Simulation summary

We ran r²SCAN with spin–orbit coupling on Rb$_{2}$PbMgF$_{6}$ (Fm$\bar{3}$m) and found that its energy separation of the spin-split valence bands is 0.00 meV, its VB spin-splitting coefficient α is 0.00 eV Å, its conduction-band spin splitting is 0.00 meV and its conduction-band spin-splitting constant α is 0.00 eV Å.
We ran r²SCAN with spin–orbit coupling on MgAlO(AsO$_{4}$) (C2/c) and found that its energy separation of the spin-split valence bands is 0.00 meV, its VB spin-splitting coefficient α is 0.00 eV Å, its conduction-band spin splitting is 0.00 meV and its conduction-band spin-splitting constant α is 0.00 eV Å.
When RbBiO$_{3}$ (R$\bar{3}$) is calculated with r²SCAN with spin–orbit coupling, the energy separation of the spin-split valence bands is 0.00 meV, the VB spin-splitting coefficient α is 0.00 eV Å, the conduction-band spin splitting is 0.00 meV and the conduction-band spin-splitting constant α is 0.00 eV Å.
We ran r²SCAN with spin–orbit coupling on KYTe$_{2}$ (R$\bar{3}$m) and found that its energy separation of the spin-split valence bands is 0.00 meV, its VB spin-splitting coefficient α is 0.00 eV Å, its conduction-band spin splitting is 0.00 meV and its conduction-band spin-splitting constant α is 0.00 eV Å.